Calculated properties

At the HSE06 level, the B_Ge–S_Ge center in diamond-cubic germanium (at the measured lattice, charge 0, spin 1/2, about Cs symmetry, nucleus: Ge with 4 Ge at 2.44 to 2.45 Å, 3.94 Å from the atom with the most spin, mean of 2 alike) (remark: the isotropic part lacks core polarization) shows a smallest-magnitude principal value of the ⁷³Ge hyperfine tensor of -14.8 MHz, a ⁷³Ge principal hyperfine coupling constant of intermediate magnitude of -15.4 MHz and a principal ⁷³Ge HFCC of greatest magnitude of -19.0 MHz.
At the HSE06 level, the Ge_Al–Si_Al center in wurtzite aluminium nitride (space group P6_3mc) (charge +1, spin 1/2, about Cs symmetry, nucleus: Ge with 4 N at 1.93 to 2.24 Å, part of the defect and with the most spin) (remark: this charge is never the stable one; the isotropic part lacks core polarization) shows a smallest-magnitude principal value of the ⁷³Ge hyperfine tensor of -708 MHz, a ⁷³Ge principal hyperfine coupling constant of intermediate magnitude of -711 MHz and a principal ⁷³Ge HFCC of greatest magnitude of -737 MHz.
According to HSE06, a S_O center in α-quartz germanium oxide (charge +1, spin 1/2, about C1 symmetry, nucleus: Ge with 3 O at 1.72 Å and 1 S at 2.26 Å, 2.26 Å from the atom with the most spin, mean of 2 alike) (remark: a lower, rearranged state exists; the isotropic part lacks core polarization) has a smallest-magnitude principal value of the ⁷³Ge hyperfine tensor of 8.67 MHz, a ⁷³Ge principal hyperfine coupling constant of intermediate magnitude of 8.83 MHz and a principal ⁷³Ge HFCC of greatest magnitude of 10.3 MHz.